Computed values

Compound	Symmetry	System	Theory	Vacuum work function [eV]
TiPt8	I4/mmm	(100) facet, d_slab = 16.6 Å	HSE06	5.15